First-principles data

N12 gives a Ga substitutional on Sn (GaSn) in mercury tin selenide HgSnSe (P3m1) (1 in 9) a theoretical gap between the highest occupied and lowest unoccupied levels of 0.000 eV. DFT-LDA gives a Sb substitutional on Se (SbSe) in P2Se (P21/m) (1 in 8) (remark: doubtful: the moment doesn't fit the electron count, so bands are partly filled on this k-mesh) a theoretical gap between the highest occupied and lowest unoccupied levels of 0.000 eV.